Within r²SCAN + one-dimensional multiphonon theory with HSE06 coupling, substitutional Se on the O site in baddeleyite (zirconia) (on the O site with 3 Zr neighbours at a mean 2.09 Å, net spin 1 μB at charge +3 and 0 μB at charge +2) (remark: it has rearranged away from the named sites; one charge is never the lowest (negative U); the host also self-traps holes; the repulsion is overstated; depends on where the coupling is taken; such values missed their lab check badly, and real capture can be far faster) is found to have a hole-capture cross section of the +2 charge state at room temperature, direct multiphonon process of 7.1e-20 cm².
Within HISS + one-dimensional multiphonon theory with HSE06 coupling, a complex of a Cl interstitial and substitutional As in c-silicon (net spin 1 μB at charge +1 and 0 μB at charge 0, in a metastable form at charge +1) (remark: it has rearranged away from the named sites; one charge is never the lowest (negative U); such values missed their lab check badly, and real capture can be far faster) is found to have a hole-capture cross section of the 0 charge state at room temperature, direct multiphonon process of 1.1e-14 cm².
Within HSE06 + one-dimensional multiphonon theory, substitutional Zn on the Y site in bixbyite yttrium oxide (on the Y site with 6 O neighbours at a mean 2.28 Å, net spin 0 μB at charge -1 and 1 μB at charge -2) (remark: it has rearranged away from the named sites; one charge is never the lowest (negative U); one vibration describes it poorly; from an extrapolated curve; such values missed their lab check badly, and real capture can be far faster) is found to have an electron capture cross-section σ_n at room temperature via direct multiphonon emission, defect charge q = -1 before capture of 1.5e-21 cm², an electron capture cross-section σ_n at 450 K via direct multiphonon emission, defect charge q = -1 before capture of 1.6e-19 cm², an electron capture coefficient C_n at room temperature by direct multiphonon capture, initial charge state -1 of 2.4e-14 cm³/s and a thermal activation energy of σ_n near 300 K, electron capture at q = -1 of 0.35 eV.
Substitutional P on the O site in β-gallium oxide (on the O site with 3 Ga neighbours at a mean 1.91 Å, net spin 0 μB at charge +1 and 1 μB at charge 0, in a metastable form at charge +1) was studied in r²SCAN + one-dimensional multiphonon theory with HSE06 coupling (remark: a lower electronic state was found; one charge is never the lowest (negative U); one vibration describes it poorly; from an extrapolated curve; other routes probably dominate; such values missed their lab check badly, and real capture can be far faster), where its electron capture cross-section σ_n at room temperature via direct multiphonon emission, defect charge q = +1 before capture equals 1.7e-21 cm².
Within HISS + one-dimensional multiphonon theory with HSE06 coupling, B on Si's site next to a vacancy of N in beta-Si3N4 (P63/m) (on the N site with 3 Si neighbours at a mean 1.73 Å, net spin 0 μB at charge +2 and 1 μB at charge +1) (remark: one charge is never the lowest (negative U); such values missed their lab check badly, and real capture can be far faster) is found to have a hole-capture cross section of the +1 charge state at room temperature, direct multiphonon process of 2.2e-20 cm².
Within r²SCAN + one-dimensional multiphonon theory with HSE06 coupling, substitutional B on the Ge site in alpha-quartz germanium dioxide (net spin 2 μB at charge +1 and 1 μB at charge 0, in a metastable form at charge +1) (remark: the same atoms are lower as another defect; one charge would lose its carrier to a band; depends on the cell's size; from an extrapolated curve; such values missed their lab check badly, and real capture can be far faster) is found to have a hole-capture cross section of the 0 charge state at room temperature, direct multiphonon process of 5.7e-18 cm².
Within HISS + one-dimensional multiphonon theory with HSE06 coupling, a complex of an In vacancy defect and a Ga-on-Zn antisite defect in InGaZnO4 (IGZO) (P2/m) (with its cations ordered, on the In site with 6 O neighbours at a mean 2.19 Å, net spin 2 μB at charge +2 and 1 μB at charge +1) (remark: the same atoms are lower as another defect; such values missed their lab check badly, and real capture can be far faster) is found to have a hole-capture cross section of the +1 charge state at room temperature, direct multiphonon process of 4.4e-18 cm².
Within r²SCAN + one-dimensional multiphonon theory with HSE06 coupling, a complex of a H interstitial and a Si-on-C antisite defect in 4H-silicon carbide (P63mc) (on the hexagonal site of C, net spin 0 μB at charge +1 and 1 μB at charge 0, in a metastable form at charge +1) (remark: one charge is never the lowest (negative U); one vibration describes it poorly; such values missed their lab check badly, and real capture can be far faster) is found to have a hole-capture cross section of the 0 charge state at room temperature, direct multiphonon process of 5.3e-17 cm².
Within r²SCAN + one-dimensional multiphonon theory with HSE06 coupling, substitutional Tc on the Ti site in tetragonal strontium titanate (I4/mcm) (net spin 3 μB at charge 0 and 2 μB at charge -1) (remark: one charge would lose its carrier to a band; depends on the cell's size; may include a distortion of the host itself; such values missed their lab check badly, and real capture can be far faster) is found to have an electron capture cross-section σ_n at room temperature via direct multiphonon emission, defect charge q = 0 before capture of 1.2e-16 cm².
Within DD-r²SCAN + one-dimensional multiphonon theory with HSE06 coupling, a complex of substitutional Sn on the Si site and substitutional Al on the Si site in quartz (silica) (P3221) (net spin 0 μB at charge -1 and 1 μB at charge -2) (remark: the same atoms are lower as another defect; the pair isn't bound at some charges; the repulsion is overstated; such values missed their lab check badly, and real capture can be far faster) is found to have an electron capture cross-section σ_n at room temperature via direct multiphonon emission, defect charge q = -1 before capture of 3.8e-18 cm².
Within DD-r²SCAN + one-dimensional multiphonon theory with HSE06 coupling, a Hf vacancy defect in HfZrO4 (HZO) (Pc) (net spin 0 μB at charge 0 and 1 μB at charge -1) (remark: the same atoms are lower as another defect; a lower electronic state was found; the carrier changes its orbital on the way; one vibration describes it poorly; the host also self-traps holes; other routes probably dominate; such values missed their lab check badly, and real capture can be far faster) is found to have a hole-capture cross section of the -1 charge state at room temperature, direct multiphonon process of 2.7e-19 cm².
Substitutional P on the O site in wurtzite zinc oxide (net spin 1 μB at charge +4 and 0 μB at charge +3) was studied in HISS + one-dimensional multiphonon theory with HSE06 coupling (remark: it has rearranged away from the named sites; one charge is never the lowest (negative U); the same atoms are lower as another defect; an unsure charge correction; one vibration describes it poorly; the repulsion is overstated; such values missed their lab check badly, and real capture can be far faster), where its hole-capture cross section of the +3 charge state at room temperature, direct multiphonon process equals 6.6e-23 cm².
A complex of a Ge vacancy defect and substitutional P on the Ge site in zinc-blende SiGe (an ordered alloy, net spin 1 μB at charge 0 and 0 μB at charge -1) was studied in HISS + one-dimensional multiphonon theory with HSE06 coupling (remark: the same atoms are lower as another defect; it has rearranged away from the named sites; a lower electronic state was found; the carrier changes its orbital on the way; one vibration describes it poorly; such values missed their lab check badly, and real capture can be far faster), where its electron capture cross-section σ_n at room temperature via direct multiphonon emission, defect charge q = 0 before capture equals 7.7e-23 cm².
Substitutional Au on the Ti site in rutile titanium dioxide (net spin 1 μB at charge 0 and 0 μB at charge -1, in a metastable form at charge 0 and -1) was studied in HISS + one-dimensional multiphonon theory with HSE06 coupling (remark: one charge is never the lowest (negative U); depends on the cell's size; the host also self-traps holes; a lower state was found; other routes probably dominate; depends on where the coupling is taken; such values missed their lab check badly, and real capture can be far faster), where its hole-capture cross section of the -1 charge state at room temperature, direct multiphonon process equals 1.3e-19 cm².
A complex of an O vacancy defect and substitutional La on the Al site in α-alumina (R-3c) (net spin 0 μB at charge +2 and 1 μB at charge +1, in a metastable form at charge +1) was studied in HISS + one-dimensional multiphonon theory with HSE06 coupling (remark: other routes probably dominate; such values missed their lab check badly, and real capture can be far faster), where its electron capture cross-section σ_n at room temperature via direct multiphonon emission, defect charge q = +2 before capture equals 1e-24 cm².
Within HSE06 + one-dimensional multiphonon theory, a Si vacancy defect in zircon (ZrSiO4) (net spin 1 μB at charge -1 and 0 μB at charge -2, in a metastable form at charge -2) (remark: one charge is never the lowest (negative U); one vibration describes it poorly; the repulsion is overstated; depends on where the coupling is taken; such values missed their lab check badly, and real capture can be far faster) is found to have an electron capture cross-section σ_n at room temperature via direct multiphonon emission, defect charge q = -1 before capture of 5.3e-20 cm², an electron capture cross-section σ_n at 150 K via direct multiphonon emission, defect charge q = -1 before capture of 1.2e-21 cm², an electron capture cross-section σ_n at 450 K via direct multiphonon emission, defect charge q = -1 before capture of 4.8e-19 cm², an electron capture coefficient C_n at room temperature by direct multiphonon capture, initial charge state -1 of 3e-13 cm³/s and a thermal activation energy of σ_n near 300 K, electron capture at q = -1 of 0.14 eV.
A complex of substitutional As on the N site and substitutional As on the N site in wurtzite gallium nitride (net spin 1 μB at charge +1 and 0 μB at charge 0) was studied in r²SCAN + one-dimensional multiphonon theory with HSE06 coupling (remark: such values missed their lab check badly, and real capture can be far faster), where its hole-capture cross section of the 0 charge state at room temperature, direct multiphonon process equals 5.2e-15 cm².
Within HSE06 + one-dimensional multiphonon theory, a complex of substitutional Si on the Hf site and substitutional Nb on the Hf site in baddeleyite-type hafnium oxide (net spin 2 μB at charge -1 and 1 μB at charge -2, in a metastable form at charge -2) (remark: such values missed their lab check badly, and real capture can be far faster) is found to have an electron capture cross-section σ_n at room temperature via direct multiphonon emission, defect charge q = -1 before capture of 3e-17 cm², an electron capture cross-section σ_n at 150 K via direct multiphonon emission, defect charge q = -1 before capture of 3.3e-18 cm², an electron capture cross-section σ_n at 450 K via direct multiphonon emission, defect charge q = -1 before capture of 8.8e-17 cm², an electron capture coefficient C_n at room temperature by direct multiphonon capture, initial charge state -1 of 2.8e-10 cm³/s and a thermal activation energy of σ_n near 300 K, electron capture at q = -1 of 0.08 eV.
A complex of an Al vacancy defect and substitutional Ga on the Al site in 2H-aluminum nitride (net spin 2 μB at charge -1 and 1 μB at charge -2) was studied in HSE06 + one-dimensional multiphonon theory (remark: the carrier changes its orbital on the way; from an extrapolated curve; other routes probably dominate; such values missed their lab check badly, and real capture can be far faster), where its hole-capture cross section of the -2 charge state at room temperature, direct multiphonon process equals 9.8e-21 cm², its hole-capture cross section of the -2 charge state at 150 K, direct multiphonon process equals 8.8e-21 cm², its hole-capture cross section of the -2 charge state at 450 K, direct multiphonon process equals 2.4e-20 cm², its nonradiative hole capture coefficient at room temperature, direct multiphonon emission, for a centre initially in charge state -2 equals 9.1e-14 cm³/s and its apparent activation energy E_σ for hole capture at charge -2, from the cross-section near 300 K equals 0.03 eV.
Se on As's site next to a vacancy of As in zinc-blende GaAs (F-43m) (net spin 0 μB at charge +2 and 1 μB at charge +1) was studied in r²SCAN + one-dimensional multiphonon theory with HSE06 coupling (remark: one charge is never the lowest (negative U); the pair isn't bound at some charges; the carrier changes its orbital on the way; one vibration describes it poorly; from an extrapolated curve; other routes probably dominate; such values missed their lab check badly, and real capture can be far faster), where its electron capture cross-section σ_n at room temperature via direct multiphonon emission, defect charge q = +2 before capture equals 8.2e-15 cm².
P on Ga's site in zinc-blende GaP (F-43m) (net spin 0 μB at charge 0 and 1 μB at charge -1) was studied in r²SCAN + one-dimensional multiphonon theory with HSE06 coupling (remark: such values missed their lab check badly, and real capture can be far faster), where its electron capture cross-section σ_n at room temperature via direct multiphonon emission, defect charge q = 0 before capture equals 4e-14 cm².
Substitutional Ru on the Cd site in zinc-blende cadmium telluride (F-43m) (net spin 4 μB at charge 0 and 3 μB at charge -1) was studied in DD-r²SCAN + one-dimensional multiphonon theory with HSE06 coupling (remark: depends on where the coupling is taken; such values missed their lab check badly, and real capture can be far faster), where its electron capture cross-section σ_n at room temperature via direct multiphonon emission, defect charge q = 0 before capture equals 4.4e-22 cm².
Within DD-r²SCAN + one-dimensional multiphonon theory with HSE06 coupling, a complex of substitutional S and substitutional Bi in germanium-I (net spin 0 μB at charge +1 and 1 μB at charge 0) (remark: it has rearranged away from the named sites; one charge is never the lowest (negative U); the carrier changes its orbital on the way; from an extrapolated curve; such values missed their lab check badly, and real capture can be far faster) is found to have a hole-capture cross section of the 0 charge state at room temperature, direct multiphonon process of 2.3e-15 cm².
Ni on Zn's site in zinc-blende ZnS (F-43m) (net spin 2 μB at charge 0 and 1 μB at charge -1) was studied in HSE06 + one-dimensional multiphonon theory (remark: other routes probably dominate; such values missed their lab check badly, and real capture can be far faster), where its electron capture cross-section σ_n at room temperature via direct multiphonon emission, defect charge q = 0 before capture equals 9.4e-24 cm², its electron capture cross-section σ_n at 450 K via direct multiphonon emission, defect charge q = 0 before capture equals 2.9e-22 cm², its electron capture coefficient C_n at room temperature by direct multiphonon capture, initial charge state 0 equals 2.5e-16 cm³/s and its thermal activation energy of σ_n near 300 K, electron capture at q = 0 equals 0.21 eV.